crystal, case, theory, remark, electron affinity [eV]
MgTiO3, "(0001) film, about 9 Å thick, with Si for the outermost Ti", HSE06, -, 3.27
Mo3TeSe5, freestanding sheet, PBEsol, doubtful, 3.66